Computed values

CdSn₅O₆ (space group Pmm2, No. 25); r2SCAN+rVV10 (remark: doubtful: it includes the strain energy of another functional's geometry); formation energy per atom -1.4 eV atom⁻¹